We ran r²SCAN with HSE06 band edges on the PdZn/4H-SiC(000$\bar{1}$) contact (remark: this method failed its lab check) and found that its electron injection barrier is 1.30 eV and its hole injection barrier is 1.84 eV.

We ran r²SCAN with HSE06 band edges on the Rh$_2$Sn/germanium(111) contact (remark: this method failed its lab check) and found that its electron injection barrier is 0.66 eV and its hole injection barrier is -0.01 eV.

We ran r²SCAN+rVV10 with HSE06 band edges on ruthenium aluminide (110)/4H-structured silicon carbide (10$\bar{1}$0) and found that its electron injection barrier is 1.80 eV.

When the LaIr$_2$/SiGe(001) contact is calculated with r²SCAN with HSE06 band edges (remark: this method failed its lab check), the electron injection barrier is 0.76 eV and the hole injection barrier is 0.28 eV.

When HfGe on c-BN(001) is calculated with r²SCAN with HSE06 band edges (remark: this method failed its lab check), the electron injection barrier is 3.38 eV and the hole injection barrier is 2.40 eV.

We ran r²SCAN with HSE06 band edges on the yttrium diboride/4H-SiC(0001) contact (remark: this method failed its lab check) and found that its electron injection barrier is 1.40 eV and its hole injection barrier is 1.73 eV.

When silver(001)/yttrium orthoaluminate (100) is calculated with r²SCAN+rVV10 with HSE06 band edges, the electron injection barrier is 3.18 eV.

When the pentaniobium trisilicide/β-Ga$_2$O$_3$(001) contact is calculated with r²SCAN with HSE06 band edges (remark: this method failed its lab check), the electron injection barrier is 0.00 eV and the hole injection barrier is 4.18 eV.

When the lanthanum monogermanide/3C-SiC(001) contact is calculated with r²SCAN with HSE06 band edges (remark: this method failed its lab check), the electron injection barrier is 0.54 eV and the hole injection barrier is 1.68 eV.

When substitutional Ga on the Si site at the C49-TiSi$_2$(010)/Si(001) interface (1.69×10¹⁴ cm⁻²) is calculated with r²SCAN (remark: a nearly equal site gives another shift; an idealized interface; this method failed its lab check), the n-type SBH is 0.57 eV and the p-type Schottky barrier height is 0.21 eV.

We ran r²SCAN with hybrid band edges on an a-Ti$_{0.7}$Ta$_{0.3}$O$_{1.56}$N$_{0.39}$/gallium nitride stack (remark: a learned potential made the glass; this method failed a lab check: barrier for electrons) and found that its conduction band offset (CBO, Ti$_{0.7}$Ta$_{0.3}$O$_{1.56}$N$_{0.39}$ minus GaN) is 0.452 eV.

When hexagonal ruthenium(10$\bar{1}$0) deposited on tetragonal CdZnTe$_2$(100) [zincblende (110)] is calculated with r²SCAN+rVV10 with HSE06 band edges (remark: this method failed a lab check: a barrier's change between two metals on one substrate), the electron injection barrier is 0.94 eV and the hole injection barrier is 0.59 eV.

When cubic ruthenium aluminide (110) deposited on orthorhombic Y$_3$GaO$_6$(110) is calculated with r²SCAN+rVV10 with HSE06 band edges (remark: this method failed a lab check: a barrier's change between two metals on one substrate), the electron injection barrier is 2.08 eV and the hole injection barrier is 3.35 eV.

We ran r²SCAN with HSE06 band edges on the nickel monosilicide/aluminum phosphide (110) contact (remark: this method failed a lab check: a barrier's change between two contacts on one III–V crystal; this method failed a lab check: a barrier's change between two nitrides or other such compounds on Si or Ge) and found that its electron injection barrier is 0.62 eV and its hole injection barrier is 1.64 eV.

We ran r²SCAN+rVV10 with HSE06 band edges on tetragonal copper dialuminide (101) deposited on cubic gallium arsenide (110) (remark: this method failed a lab check: a barrier's change between two metals on one substrate) and found that its electron injection barrier is 0.58 eV and its hole injection barrier is 0.73 eV.

We ran r²SCAN with hybrid band edges on an a-Si$_{0.7}$Nb$_{0.3}$O$_{2.15}$/monolayer molybdenum disulfide stack (remark: a learned potential made the glass; this method failed its lab check) and found that its conduction band offset (CBO, Si$_{0.7}$Nb$_{0.3}$O$_{2.15}$ minus MoS$_2$) is 1.332 eV and its valence band offset (VBO, barrier for holes from MoS$_2$ into Si$_{0.7}$Nb$_{0.3}$O$_{2.15}$) is 4.138 eV.